DFT results

the gas-phase dissociation Mo(CO)5(PMe3) → Mo(CO)4(PMe3) + CO was studied in PBE0-D3(BJ)//ωB97X-D3(BJ) (remark: not checked against measurements), where its bond dissociation energy (BDE) at 0 K equals 1.81 eV.

H_i near the m-HfO2(001)/a-SiO2 interface (4.7 Å into the monoclinic HfO2 from interface 1, bonded to 1 O at charge +1, bonded to 3 Hf at charge -1, Fermi level at the VBM of monoclinic HfO2, against H2 molecules) was studied in r²SCAN (remark: one site in one model; the H stays a proton, with its electrons on the stack's own atoms; not checked against measurements), where its E^f (q = 0) equals 2.64 eV.